formula & case & functional & result \\
\hline
the transition state of the gas-phase ligand exchange Mo(CH3)F5 + Al(CH3)3 → Mo(CH3)2F4 + Al(CH3)2F & singlet path & ωB97X-V & length of the breaking Mo–F bond 1.97 Å; MBO of the breaking Mo–F bond 0.53; length of the breaking Al–C bond 2.02 Å; MBO of the breaking Al–C bond 0.85; bond-forming Mo···C distance 3.16 Å; BO_Mayer(Mo–C) of the forming bond 0.23 \\
the gas-phase protolysis Mo(OH)3F3 + H2O → Mo(OH)4F2 + HF & - & ωB97X-D3(BJ) & internuclear separation of the reacting Mo–F bond in the first reactant 1.87 Å; Mayer bond order of the reacting Mo-F bond in the first reactant 0.88; Hirshfeld atomic charge on molybdenum in reactant 1 1.07 e; H–O interatomic distance for the bond undergoing reaction in the second reactant 0.96 Å; H-O Mayer BO (reacting bond, reactant 2) 1.00 \\
the reactant complex of the gas-phase ligand exchange MoOF4 + Zn(C2H5)2 → MoO(C2H5)F3 + Zn(C2H5)F & singlet & ωB97X-D3(BJ) & molybdenum–fluorine distance for the bond that the reaction cleaves 1.86 Å; molybdenum-fluorine bond order from Mayer analysis for the bond that the reaction breaks 0.82; zinc–carbon distance for the bond that the reaction cleaves 1.99 Å; zinc-carbon bond order from Mayer analysis for the bond that the reaction breaks 0.84; Mo–C separation for the bond created by the reaction 2.95 Å; Mayer bond order of the new Mo–C bond made by the reaction 0.19 \\
MoF5I + HI → MoF4I2 + HF (gas-phase protonolysis) & - & ωB97X-D3(BJ) & internuclear separation of the reacting Mo–F bond in the first reactant 1.84 Å; Mayer bond order of the reacting Mo-F bond in the first reactant 0.91; Hirshfeld atomic charge on molybdenum in reactant 1 1.00 e; H–I interatomic distance for the bond undergoing reaction in the second reactant 1.61 Å; H-I Mayer BO (reacting bond, reactant 2) 0.99 \\